DFT-LDA gives Zn4SiGe3N8 in P1 an electron band mass of 0.24 m_e.